HSE06 gives Ga on In's site next to a vacancy of In in bixbyite In2O3 in Ia-3 (in its lowest form at each charge) (remark: not checked against measurements) a lowest principal value of the force dipole tensor at defect charge q = -3, Fermi level at the top of the valence band (positive when it dilates the crystal) of -0.7 eV, a second-largest principal value of the elastic dipole tensor Pij at q = -3 with the Fermi level at the valence band edge (positive sign for expansion) of 0.4 eV and a maximum principal elastic dipole, charge -3, EF − E_VBM = 0 (positive for expansion) of 5.6 eV. HSE06 predicts that a pair made of H at an interstitial site and an Y-on-Al substitution in alpha-Al2O3 in R-3c, no. 167 (most stable configuration of each charge state) (remark: not checked against measurements) has a lowest principal value of the force dipole tensor at defect charge q = +1, Fermi level at the top of the valence band (positive when it dilates the crystal) of 22.7 eV, a second-largest principal value of the elastic dipole tensor Pij at q = +1 with the Fermi level at the valence band edge (positive sign for expansion) of 24.9 eV and a maximum principal elastic dipole, charge +1, EF − E_VBM = 0 (positive for expansion) of 29.7 eV. HSE06 predicts that Al on Si's site next to interstitial H in alpha-quartz SiO2 in P3221 (in its lowest form at each charge) (remark: the supercell may bias an open shell's anisotropy; not checked against measurements) has a lowest principal value of the force dipole tensor at defect charge q = +1, Fermi level at the top of the valence band (positive when it dilates the crystal) of -2.1 eV, a second-largest principal value of the elastic dipole tensor Pij at q = +1 with the Fermi level at the valence band edge (positive sign for expansion) of 3.5 eV and a maximum principal elastic dipole, charge +1, EF − E_VBM = 0 (positive for expansion) of 6.3 eV. r2SCAN gives a pair made of a C-on-Si substitution and an Al-on-Si substitution in β-Si3N4 (most stable configuration of each charge state) (remark: the pair may not be bound; the supercell may bias an open shell's anisotropy; not checked against measurements) a lowest principal value of the force dipole tensor at defect charge q = -2, Fermi level at the top of the valence band (positive when it dilates the crystal) of -6.5 eV, a second-largest principal value of the elastic dipole tensor Pij at q = -2 with the Fermi level at the valence band edge (positive sign for expansion) of -1.2 eV and a maximum principal elastic dipole, charge -2, EF − E_VBM = 0 (positive for expansion) of 16.1 eV. DD-r²SCAN gives a pair made of a P-on-C substitution and a Cl-on-C substitution in 4H-SiC (most stable configuration of each charge state) (remark: the pair may not be bound; not checked against measurements) a lowest principal value of the force dipole tensor at defect charge q = +1, Fermi level at the top of the valence band (positive when it dilates the crystal) of 33.9 eV, a second-largest principal value of the elastic dipole tensor Pij at q = +1 with the Fermi level at the valence band edge (positive sign for expansion) of 35.4 eV and a maximum principal elastic dipole, charge +1, EF − E_VBM = 0 (positive for expansion) of 40.8 eV. r2SCAN predicts that C at an interstitial site in rhombohedral perovskite LaAlO3 (in the energetically most favorable arrangement on its migration route) (remark: rough, as the host's stress is far from linear; a rival form or path lies close; not checked against measurements) has a lowest principal value of the force dipole tensor at defect charge q = -2, Fermi level at the top of the valence band (positive when it dilates the crystal) of 15.0 eV, a second-largest principal value of the elastic dipole tensor Pij at q = -2 with the Fermi level at the valence band edge (positive sign for expansion) of 23.6 eV and a maximum principal elastic dipole, charge -2, EF − E_VBM = 0 (positive for expansion) of 32.8 eV. r2SCAN gives a pair made of a W-on-Hf substitution and a Sc-on-Hf substitution in ordered Hf0.5Zr0.5O2 in Pc, no. 7 (chemically ordered alloy, most stable configuration at every charge state) (remark: not checked against measurements) a lowest principal value of the force dipole tensor at defect charge q = +1, Fermi level at the top of the valence band (positive when it dilates the crystal) of -9.1 eV, a second-largest principal value of the elastic dipole tensor Pij at q = +1 with the Fermi level at the valence band edge (positive sign for expansion) of -5.9 eV and a maximum principal elastic dipole, charge +1, EF − E_VBM = 0 (positive for expansion) of -0.4 eV. HSE06 predicts that a pair made of a Te-on-As substitution and antisite Ga on the As sublattice in zincblende GaAs (most stable configuration of each charge state) has a lowest principal value of the force dipole tensor at defect charge q = -1, Fermi level at the top of the valence band (positive when it dilates the crystal) of 7.9 eV, a second-largest principal value of the elastic dipole tensor Pij at q = -1 with the Fermi level at the valence band edge (positive sign for expansion) of 8.3 eV and a maximum principal elastic dipole, charge -1, EF − E_VBM = 0 (positive for expansion) of 8.4 eV. HSE06 predicts that a pair made of a F-on-O substitution and an Al-on-Si substitution in zircon (ZrSiO4) (most stable configuration of each charge state) (remark: the supercell may bias an open shell's anisotropy; not checked against measurements) has a lowest principal value of the force dipole tensor at defect charge q = -1, Fermi level at the top of the valence band (positive when it dilates the crystal) of 10.3 eV, a second-largest principal value of the elastic dipole tensor Pij at q = -1 with the Fermi level at the valence band edge (positive sign for expansion) of 12.5 eV and a maximum principal elastic dipole, charge -1, EF − E_VBM = 0 (positive for expansion) of 19.2 eV. HSE06 predicts that a pair made of a Si-on-Hf substitution and a S-on-O substitution in monoclinic HfO2 (most stable configuration of each charge state) (remark: not checked against measurements) has a P_min (q = 0), lowest principal value of the elastic dipole tensor Pij (P > 0 for expansion) of 4.3 eV, a middle principal value of the elastic dipole tensor Pij at q = 0 (positive = expands the crystal) of 7.2 eV and a largest principal value of the elastic dipole tensor in charge state 0 (positive for lattice expansion) of 18.4 eV. HSE06 predicts that Be on C's site next to interstitial C in C in Fd-3m (in its lowest form at each charge) (remark: the spin is unsure) has a lowest principal value of the force dipole tensor at defect charge q = -2, Fermi level at the top of the valence band (positive when it dilates the crystal) of 8.1 eV, a second-largest principal value of the elastic dipole tensor Pij at q = -2 with the Fermi level at the valence band edge (positive sign for expansion) of 43.3 eV and a maximum principal elastic dipole, charge -2, EF − E_VBM = 0 (positive for expansion) of 68.2 eV. DD-r²SCAN predicts that a pair made of a Si-on-La substitution and a Hf-on-La substitution in A-La2O3 (most stable configuration of each charge state) (remark: not checked against measurements) has a lowest principal value of the force dipole tensor at defect charge q = +2, Fermi level at the top of the valence band (positive when it dilates the crystal) of -23.7 eV, a second-largest principal value of the elastic dipole tensor Pij at q = +2 with the Fermi level at the valence band edge (positive sign for expansion) of -19.1 eV and a maximum principal elastic dipole, charge +2, EF − E_VBM = 0 (positive for expansion) of 2.6 eV.